Calculated properties

Y₃Sn₆N₁₁ (P4bm) | PET-OMAD-S (machine-learned potential) (remark: without LO-TO splitting) | top zone-centre optical mode 862 cm^-1
ordered W₀.₅Mo₀.₅S₂ (P6̄m2), (0001) biaxial strain, ε = +0.75% | PBE+D3(BJ) (remark: without LO-TO splitting) | top zone-centre optical mode 463 cm^-1